Calculated properties

DFT (r2SCAN) predicts that NbMn2Al [Fm-3m] has a DOS within ~0.2 eV of EF of 0.762 states/eV per atom, a Fermi velocity averaged over the Fermi surface of 2.608 10⁵ m/s, a spin polarisation of the electronic states near the Fermi level of 19.69 % and a largest local magnetic moment (spin contribution) of 2.371 Bohr magnetons.
DFT (r2SCAN) gives Ir2PtPdSi4 [Pm] (+0.8% biaxial strain in the (001) plane) a DOS within ~0.2 eV of EF of 0.152 states/eV per atom, an E_strained − E_unstrained of 2.086 meV per atom and an average in-plane stress (tensile positive) of 2.812 GPa.
WC predicts that Co3Ir [Pmm2, no. 25] has a DOS within ~0.2 eV of EF of 1.199 states/eV per atom, a Fermi velocity averaged over the Fermi surface of 2.608 10⁵ m/s, a spin polarisation of the electronic states near the Fermi level of -0.91 % and a largest local magnetic moment (spin contribution) of 1.672 Bohr magnetons.
DFT (r2SCAN) gives CuAl [Pm-3m, no. 221] a DOS within ~0.2 eV of EF of 0.287 states/eV per atom and a total-energy difference E − E_C2/m of 70.53 meV per atom.